trigonal Mg3Cd2HgS6 in P3m1, no. 156 was studied in PET-OMat-S (machine-learned potential), where its polycrystalline shear modulus in the Voigt-Reuss-Hill approximation equals 17.78 GPa, its isotropic Young's modulus in the Voigt–Reuss–Hill (VRH) scheme equals 48.02 GPa, its elastic stiffness constant C11 equals 78.04 GPa, its elastic stiffness constant C12 equals 44.57 GPa, its elastic stiffness constant C13 equals 38.14 GPa and its elastic stiffness constant C33 equals 82.21 GPa.
Within AM05, LaLiZn2Al in Imm2 is found to have a calculated band gap of 0.00 eV.
Within PET-OMAD-S+D3(BJ) (machine-learned potential), tetragonal ordered Ga0.2Al0.8As in I-4m2, no. 119 (remark: without LO-TO splitting) is found to have a highest-frequency Γ mode without LO–TO splitting of 398 cm⁻¹.
Within LC-ωPBE, trigonal Na2ThAs2 in P-3m1, no. 164 is found to have a lowest zone-center optical phonon frequency (negative if imaginary) of 105.7 cm⁻¹.
rhombohedral ordered BaS0.5Se0.5 in R-3m, no. 166 (uniaxially strained by -2.4% along [0001]) was studied in GGA-PBEsol, where its ΔE vs. the undeformed cell equals 2.707 meV per atom and its stress along the uniaxial loading direction (positive for tension) equals -1.017 GPa.
Within WC, rhombohedral Co2NiGe2 in R3m, no. 160 (under 8 GPa) is found to have a density of states N(E) averaged over approximately EF ± 0.2 eV of 0.479 states/eV per atom.
Al2SSe2 in I41md was studied in r²SCAN, where its harmonic mean of the directional hole effective masses equals 0.557 m_0 and its highest Γ-point phonon frequency of the simulation cell equals 503.7 cm⁻¹.
Within HSE, Ni3Sn-type MoRh3 is found to have a formation enthalpy of -0.31 eV atom⁻¹.
Within r²SCAN, tetragonal SrYSi in I4/mmm, no. 139 (at the lattice parameters of SrYGa) is found to have a nearest-neighbor distance averaged over all atoms of 3.073 Å and a Si-site bond length averaged over the 10 nearest neighbours of 3.369 Å.
tetragonal MnFeIr2 in I-4m2, no. 119 was studied in GGA-PBEsol (remark: doubtful), where its density of states N(E) averaged over approximately EF ± 0.2 eV equals 1.121 states/eV per atom, its Fermi-surface average of vF equals 3.063 10⁵ m/s, its electron spin polarization in an energy window around EF equals 18.21 %, its polycrystalline shear modulus in the Voigt-Reuss-Hill approximation equals 176.1 GPa, its isotropic Young's modulus in the Voigt–Reuss–Hill (VRH) scheme equals 436.0 GPa and its elastic stiffness constant C11 equals 456.5 GPa.
Within HISS+SOC, orthorhombic NbPt2Cu in Pmmm, no. 47 is found to have a density of states N(E) averaged over approximately EF ± 0.2 eV of 0.359 states/eV per atom and a Fermi-surface average of vF of 7.680 10⁵ m/s.
Within HSE, rhombohedral Bi2SbS in R-3m, no. 166 is found to have a lowest zone-center optical phonon frequency (negative if imaginary) of -47.25 cm⁻¹.